Task: estimate the vdW-DF-cx result for the (001) facet of Zn₄Pd₃Mg₂ in C2/m, monoclinic (15.0 Å thin film) (remark: doubtful: it includes the strain energy of another functional's geometry).
Answer: E_surf 1.91 J/m2

Task: estimate the SG4 result for a (010) film of NiCu2Al2 (about 7 Å thick ({001} on the underlying tetragonal axes), with Sn for the outermost Al) (remark: doubtful).
Answer: density of states within about 0.2 eV of the Fermi energy 0.449 states/eV per atom

Q: What does rMS-RPBEl give for a neutral interstitial O atom in AlSr in Cmcm, orthorhombic (32-atom supercell, Al-rich conditions) (remark: doubtful: it includes the strain energy of another functional's geometry)?
A: The energy of formation is -4.65 eV.

Task: estimate the r²SCAN+SOC result for the (110) facet of CuPt₅ in P4/mmm, tetragonal (5.8 Å thin film).
Answer: work function Φ 5.48 eV